We ran r2SCAN+rVV10 on (allyl)(cyclopentadienyl)palladium adsorbed on bare Cu(111) (coverage 1.14 per nm², intact) (remark: this method missed its lab check; partly dissociated, with a bond stretched by over 18%) and found that its adsorption energy, negative when adsorption is favourable is -1.53 eV.

When MeCHO adsorbed on bare Mo(110) (intact molecule, surface coverage 0.89 nm^-2) is calculated with rev-vdW-DF2 (remark: the same calculation in r2SCAN+rVV10 missed its lab check), the adsorption energy, negative when adsorption is favourable is -2.14 eV.

When Ga(iPr)3 adsorbed on α-cristobalite SiO2(101) with 4.9 single silanols per nm² (intact molecule, surface coverage 0.61 nm^-2) is calculated with r2SCAN+rVV10 (remark: this method missed its lab check), the adsorption energy, negative when adsorption is favourable is -1.07 eV.

We ran r2SCAN+rVV10 on H2 on a clean silicon (100) surface, p(2×2) reconstruction with asymmetric (buckled) dimers (intact molecule, surface coverage 0.85 nm^-2) (remark: this method missed its lab check) and found that its adsorption energy, negative when adsorption is favourable is -0.06 eV.

We ran RPBE-D3//r2SCAN+rVV10 on octafluorocyclobutane adsorbed on Ge(100)-(2×1), with one Cl on each dimer atom (coverage 0.78 per nm², intact) (remark: not checked against measurements) and found that its adsorption energy, negative when adsorption is favourable is -0.13 eV.

We ran RPBE-D3//r2SCAN+rVV10 on SF6 adsorbed on a β-Si3N4(0001) surface terminated with 6.0 NH2 nm⁻² and 6.0 NH nm⁻² (intact molecule, surface coverage 0.67 nm^-2) (remark: not checked against measurements) and found that its adsorption energy, negative when adsorption is favourable is -0.21 eV.

We ran RPBE-D3//r2SCAN+rVV10 on dicobalt hexacarbonyl tert-butylacetylene adsorbed on bare MgO(100) (intact molecule, surface coverage 0.71 nm^-2) (remark: not checked against measurements) and found that its adsorption energy, negative when adsorption is favourable is -1.07 eV.

When tricarbonyl(1,3-cyclohexadiene)ruthenium adsorbed on bare θ-TaN(0001), ending in Ta (coverage 1.12 per nm², intact) is calculated with rev-vdW-DF2 (remark: the same calculation in r2SCAN+rVV10 missed its lab check; the surface is metastable, as it has a lower form), the adsorption energy, negative when adsorption is favourable is -7.21 eV.